{"compound": "beta-Ga₂O₃", "space_group": "C2/m", "system": "point defect Sb(Ga), on the Ga site with 6 O neighbours at a mean 2.00 Å, net spin 1 μB at charge +1 and 0 μB at charge 0", "method": "DD-r2SCAN", "remark": "one charge is never the lowest (negative U); the host also self-traps holes; such barriers missed their lab check, and real ones can be far lower", "classical thermal barrier for hole capture from the 1D configuration-coordinate model, starting charge state 0 [eV]": 1.83, "E_b (Marcus), hole capture, q = 0 [eV]": 1.56}
{"compound": "sapphire (Al₂O₃)", "system": "Mg(Al)–V(O) center, net spin 1 μB at charge 0 and 0 μB at charge -1", "method": "HISS", "remark": "such barriers missed their lab check, and real ones can be far lower", "ΔE_b for electron capture, q = 0 (classical, from potential energy curves along the configuration coordinate) [eV]": 1.00, "Marcus electron-capture barrier, q = 0 [eV]": 0.80, "classical thermal barrier for hole capture from the 1D configuration-coordinate model, starting charge state -1 [eV]": 2.12, "E_b (Marcus), hole capture, q = -1 [eV]": 2.03}
{"compound": "wurtzite AlN", "space_group": "P6₃mc", "system": "point defect W(Al), net spin 0 μB at charge +3 and 1 μB at charge +2", "method": "HSE06", "remark": "such barriers missed their lab check, and real ones can be far lower", "classical thermal barrier for hole capture from the 1D configuration-coordinate model, starting charge state +2 [eV]": 0.22, "E_b (Marcus), hole capture, q = +2 [eV]": 0.21}
{"compound": "monoclinic HfO₂", "space_group": "P2₁/c", "system": "Mg(Hf)–Hᵢ center, net spin 0 μB at charge +1 and 1 μB at charge 0", "method": "HISS", "remark": "one charge is never the lowest (negative U); one vibration describes it poorly; from an extrapolated curve; such barriers missed their lab check, and real ones can be far lower", "ΔE_b for electron capture, q = +1 (classical, from potential energy curves along the configuration coordinate) [eV]": 0.00, "Marcus electron-capture barrier, q = +1 [eV]": 0.01}
{"compound": "monoclinic ZrO₂", "space_group": "P2₁/c", "system": "point defect Mn(Zr), net spin 1 μB at charge +2 and 2 μB at charge +1", "method": "HISS", "remark": "the spin is unsure; may be a broken-symmetry spin state; the host also self-traps holes; such barriers missed their lab check, and real ones can be far lower", "classical thermal barrier for hole capture from the 1D configuration-coordinate model, starting charge state +1 [eV]": 0.04, "E_b (Marcus), hole capture, q = +1 [eV]": 0.04}
{"compound": "rutile TiO2", "space_group": "P42/mnm", "system": "Os on Ti's site, net spin 1 μB at charge +3 and 2 μB at charge +2", "method": "r2SCAN", "remark": "depends on the cell's size; the host also self-traps holes; from an extrapolated curve; such barriers missed their lab check, and real ones can be far lower", "classical thermal barrier for hole capture from the 1D configuration-coordinate model, starting charge state +2 [eV]": 0.01}
{"compound": "4H-SiC", "space_group": "P63mc", "system": "interstitial C next to interstitial C, net spin 0 μB at charge +2 and 1 μB at charge +1", "method": "DD-r2SCAN", "remark": "such barriers missed their lab check, and real ones can be far lower", "classical thermal barrier for hole capture from the 1D configuration-coordinate model, starting charge state +1 [eV]": 0.00, "E_b (Marcus), hole capture, q = +1 [eV]": 0.01}
{"compound": "bixbyite In₂O₃", "space_group": "Ia3̄", "system": "point defect Rh(In), on the In site with 6 O neighbours at a mean 2.18 Å, net spin 1 μB at charge +1 and 0 μB at charge 0", "method": "HISS", "remark": "such barriers missed their lab check, and real ones can be far lower", "ΔE_b for electron capture, q = +1 (classical, from potential energy curves along the configuration coordinate) [eV]": 0.37, "Marcus electron-capture barrier, q = +1 [eV]": 0.39}
{"compound": "hexagonal La2O3", "space_group": "P-3m1", "system": "N on O's site, net spin 0 μB at charge +5 and 1 μB at charge +4", "method": "DD-r2SCAN", "remark": "an unsure charge correction; such barriers missed their lab check, and real ones can be far lower", "ΔE_b for electron capture, q = +5 (classical, from potential energy curves along the configuration coordinate) [eV]": 1.93, "Marcus electron-capture barrier, q = +5 [eV]": 1.73}